Simulation summary

a-InGaZnO4 (cooling rate 270 K/ps), O atom (bonded to 1 Ga and 3 Zn; 2.93 Å from the defect) at an O vacancy (charge 0; the missing O was bonded to 2 Ga and 1 Zn; nearest metals Zn at 1.6 Å, Ga at 1.8 Å, Ga at 1.8 Å, Zn at 3.2 Å and In at 3.4 Å) by LAK on r²SCAN geometries (remark: such values missed their lab check; a learned potential made the glass; the sign means little, as η is near 1) => quadrupole coupling C_Q of ¹⁷O -2.21 MHz